We ran GGA-PBE on AlGa3PAs3 in No. 38 and found that its lattice constant a is 4.022 Å, its lattice constant b is 8.039 Å, its lattice constant c is 11.36 Å, its density is 4.449 g/cm³, its mean distance to the nearest neighbour is 2.437 Å and its shortest distance from Al to its first shell of neighbours is 2.456 Å. We ran EAM (force field) on Ni6PtFe in No. 123 (ε_biax = -3% in the (001) plane) and found that its volume is 11 Å³/atom.